First-principles data

At the DD-PBE0 on HSE06 geometries level, Ga on Si's site next to interstitial Ni in diamond cubic Si [Fd-3m] (charge 0, spin 1/2, about Cs symmetry, nucleus: Ni with 5 Si at 2.31 to 2.36 Å and 1 Ga at 2.37 Å, part of the defect and with the most spin) (remark: not checked against measurements) shows an eQV_zz/h for ⁶¹Ni of -7.08 MHz.
According to PBEsol on HSE06 geometries, a nickel-on-tin substitution (Ni(Sn)) in rutile tin(IV) oxide [P4₂/mnm] (charge -1, spin 3/2, about D2h symmetry, nucleus: Ni with 6 O at 2.00 to 2.03 Å, part of the defect and with the most spin) (remark: not checked against measurements; the ground state is unsure) has an eQV_zz/h for ⁶¹Ni of -53.3 MHz.